At the ωB97X-D3(BJ) level, an intermediate of the gas-phase ligand exchange Rh(C2H4)2(acac) + SiH3N(CH3)2 → Rh(N(CH3)2)(C2H4)2 + SiH3OC(CH3)(CHC(CH3)(O)) (singlet, with both the old and the new bonds; acac: acetylacetonate) shows an entropy minus the summed entropies of the isolated reactants, all at 1 bar and 298 K of -213.4 J/(mol K) and a net Hirshfeld charge on the first reactant moiety of 0.22 e.

At the r2SCAN ΔSCF on r2SCAN+rVV10 geometries level, an N atom (bonded to O and Co) of intact adsorbed Co(CO)3(NO) on monoclinic HfO2(-111) hydroxylated to 2.3 bridged and 2.3 terminal OH groups/nm² (0.76 nm⁻² coverage) (remark: not checked against measurements; a bond of the surface opens) shows a BE(N 1s) − BE(N 1s of N bonded to O and Co in gaseous Co(CO)3(NO)) of -2.91 eV, a ΔEB^IS(N 1s) with respect to N bound to O and Co in gaseous Co(CO)3(NO) of -1.30 eV and a final-state (screening) part of the N 1s shift relative to N bonded to O and Co in gaseous Co(CO)3(NO) of -1.61 eV.

According to HSE06 on r2SCAN geometries, a Ga atom (bonded to 5 O; 3.81 Å from the defect) at an O vacancy holding one H (charge +1; as H on metal; the missing O was bonded to 1 In and 2 Ga; nearest metals Ga at 1.8 Å, In at 2.2 Å, Ga at 2.5 Å, Ga at 3.4 Å and Ga at 3.8 Å) in amorphous In-Ga-Zn oxide (In:Ga:Zn = 2:3:1) (remark: such values missed their lab check; a learned potential made the glass) has a ⁷¹Ga quadrupole coupling C_Q (eQV_zz/h) of 23.4 MHz.

At the LAK with a full core hole on r2SCAN geometries level, an O atom (neighbours In at 2.14 Å (which has 4 O), In at 2.15 Å (5 O), In at 2.29 Å (5 O), In at 2.37 Å (6 O)) in indium gallium oxide (amorphous, 3 In per 1 Ga) (no defects, quench #6, broadening = 1 eV, energy calibrated to expt. ZnO peak) (remark: not checked against measurements; a learned potential made the glass) shows a cross section at the 1st of 3 maxima in the O K-edge NEXAFS spectrum of 1.50 Mb, a σ_peak (O K-edge, 2nd of 3 peaks) of 0.62 Mb and a peak absorption cross section σ_peak at the oxygen K edge (3rd peak out of 3) of 0.49 Mb.

At the RPBE//r2SCAN+rVV10 level, the reaction Sr* + F* + Ga(NMe2)3(g) → Sr(NMe2)* + GaF(NMe2)2(g) at a top Sr atom (originally bonded to 7 F) on SrF2(111) slab (1.29 nm² slab cell) (remark: not checked against measurements) shows a reaction energy of the ligand's uptake of 1.73 eV.

According to PW6B95-D3(BJ)//ωB97X-D3(BJ), the reactant complex of the gas-phase insertion MoBr4 + SiCl2 → Mo(SiBrCl2)Br3 (triplet) (remark: not checked against measurements) has a ΔH(298 K) relative to separated reactants of -37.6 kJ/mol.

At the PBEsol ΔSCF on HSE06 geometries level, an O atom (bonded to 2 Si at 1.65 Å with an angle of 143°; 1.7 Å from the defect's centre; at the interface) at a Si dangling bond (backed by two Si and one O) (charge 0; spin moment 1 μB; 0.6 Å into the Si from the interface) in a stack of HfSiO4/Si(001) (remark: atoms' shifts narrowly missed their lab check; one small model of the interface; the mean of any spin-split line) shows an O 1s binding energy shift relative to the average inside the defect-free amorphous HfSiO4 of -0.41 eV.

At the CCSD(T)//ωB97X-D3(BJ) level, the gas-phase dissociative ionization e⁻ + Al(EtCp)Me2 → Al(EtCp)Me⁺ + CH3 + 2 e⁻ (remark: not checked against measurements) shows a minimum energy thermochemically required for the reaction at 0 K of 8.22 eV.